First-principles data

r²SCAN+rVV10 predicts that initially bare α-MoO3(010), after replacing 5.4 O per nm² by 2 Cl each (1.29 nm² cell) (remark: a rebuilt layer, which a real surface needn't reach; from a provisional projection; the slab may be too thin) has a pre-modification mean ICOHP of the back bonds to O that survive, at surface Mo that becomes bonded to 1 added Cl of -5.65 eV and an avg. ICOHP (Mo–O back bonds, intact), after modification, surface Mo bound to 1 added Cl of -6.37 eV.